Computed values

When InCa [I4/mmm] (crystal structure from r2SCAN) is calculated with DFT (PBEsol), the ⟨vF⟩ is 6.32 ×10⁵ m/s.

When Pt5CdP [P4/mmm] (r2SCAN structure) is calculated with DFT (PBEsol), the ⟨vF⟩ is 5.62 ×10⁵ m/s.

We ran hybrid DFT (HSE06) on InPd2 [Pnma] (DFT-r2SCAN optimised structure, b0 < a0 < c0) and found that its ⟨vF⟩ is 8.68 ×10⁵ m/s.

When C40 niobium disilicide [P6222] (crystal structure from r2SCAN) is calculated with r2SCAN + spin-orbit coupling, the ⟨vF⟩ is 4.90 ×10⁵ m/s.

We ran DFT (r2SCAN) on Hg2Sr3 [P4/mbm] (crystal structure from r2SCAN) (remark: a lower, magnetic state may exist) and found that its ⟨vF⟩ is 4.13 ×10⁵ m/s.

We ran LAK on V5SiB2 [I4/mcm] (r2SCAN structure) and found that its ⟨vF⟩ is 3.41 ×10⁵ m/s.

We ran LAK on kingstonite (Rh3S4) [C2/m] (r2SCAN structure, axes c < a < b) and found that its ⟨vF⟩ is 2.64 ×10⁵ m/s.

We ran DFT (r2SCAN) on nickel monophosphide (NiP) [Pbca] (at the r2SCAN equilibrium geometry, lattice constants ordered a < c < b) and found that its ⟨vF⟩ is 3.53 ×10⁵ m/s.

When Al3Os2 [I4/mmm] (crystal structure from r2SCAN) is calculated with DFT (r2SCAN), the ⟨vF⟩ is 6.30 ×10⁵ m/s.

When LiAg [I41/amd] (r2SCAN structure) is calculated with LAK (remark: the lattice has imaginary phonons at 295 K in one or more functionals), the ⟨vF⟩ is 10.5 ×10⁵ m/s.

We ran hybrid DFT (HSE06) on InNiLa [P-62m] (crystal structure from r2SCAN) and found that its ⟨vF⟩ is 4.19 ×10⁵ m/s.

We ran DFT (r2SCAN) on fluorite-type yttrium dihydride (crystal structure from r2SCAN) and found that its ⟨vF⟩ is 6.93 ×10⁵ m/s.

When Ag3Pt [Pm-3m] (crystal structure from r2SCAN) is calculated with LAK, the ⟨vF⟩ is 11.5 ×10⁵ m/s.

When ScRh3B [Pm-3m] (r2SCAN structure) is calculated with r2SCAN + spin-orbit coupling, the ⟨vF⟩ is 3.38 ×10⁵ m/s.

When Rh3YSi2 [Imma] (r2SCAN-relaxed structure, c < a < b) is calculated with DFT (r2SCAN), the ⟨vF⟩ is 5.70 ×10⁵ m/s.

When TiAl2 [I41/amd] (r2SCAN structure) is calculated with DFT (PBEsol), the ⟨vF⟩ is 4.51 ×10⁵ m/s.